Simulation summary

ordered Zr0.6Ti0.4S2 [P-1, #2], Sb_S (site 2 of 5), 1 in every 20 substituted by r²SCAN+D3(BJ) → theoretical electronic gap between occupied and empty levels 0.000 eV
Pd3Ba2As3 [Immm, #71], Vac_Ba⁰ (next to 6 As and 8 Pd), 32-atom supercell, referenced to the pure elements by r2SCAN → defect formation energy 4.39 eV
PtPdSb2 [P-3m1, #164], Si_Sb, 1 in every 18 substituted by WC (remark: doubtful: it includes the strain energy of another functional's geometry) → energy of substitution -0.58 eV
Mn3CrFe3Co4Si5 [R3m] by MACE-MPA-0 (machine-learned potential) → elastic stiffness constant C44 88.55 GPa, highest Γ-point phonon frequency of the simulation cell 353.1 1/cm, ΔE_mix vs. R3m Mn3Cr5Fe3Si5 and R3m Mn3Fe3Co5Si5 2.592 meV/atom, Voigt-Reuss-Hill Poisson ratio ν_VRH 0.265, polycrystalline longitudinal sound velocity 6.732 km/s, transverse acoustic velocity vT in polycrystalline form 3.808 km/s
(10-10) AlLa6Te2 surface [P-62m, #189], thickness t = 22.4 Å by r²SCAN+D3(BJ)-ATM → density of states N(E) averaged over approximately EF ± 0.2 eV 1.232 states/eV per atom
Fe3Co2Pt3Ni4 [Pm], Pd substituting for Ni (next to 4 Fe, 5 Ni and 3 Pt), 1 in 8 by PBEsol → density of states N(E) averaged over approximately EF ± 0.4 eV 0.840 states/eV per atom, electron spin polarization in an energy window around EF -44.48 %, net magnetic moment of the simulation cell (spin only) 30.97 Bohr magnetons, largest local magnetic moment (spin contribution) 2.951 Bohr magnetons
SnPt5Sb [P4/mmm, #123], In_Sb, 1 in every 4 substituted by LDA → density of states N(E) averaged over approximately EF ± 0.4 eV 0.313 states/eV per atom
SnCdPb3S5 [Cm, #8], H_i⁰, 30-atom supercell, referenced to the pure elements by HSE06 (remark: doubtful: it includes the strain energy of another functional's geometry) → defect formation energy 1.48 eV
Ir5La2B4 [Fmmm, #69], Ag_Ir (site 2 of 3), 1 in every 15 substituted by HSE06 (remark: doubtful: it includes the strain energy of another functional's geometry) → energy of substitution 3.50 eV
(0 1 0) Al2CoSi2 surface [C2/m, #12], thickness t = 3.7 Å by HSE06 (remark: doubtful: it includes the strain energy of another functional's geometry) → E_surf 1.58 J m⁻²
cubic perovskite FeBaO3, Ta_Ba, 1 in every 8 substituted by r²SCAN-L (remark: doubtful: it includes the strain energy of another functional's geometry) → energy of substitution 0.43 eV
(1 1 0) copper metavanadate surface [P-1, #2], thickness t = 12.8 Å by HISS → total magnetic moment per atom 0.11 μ_B/atom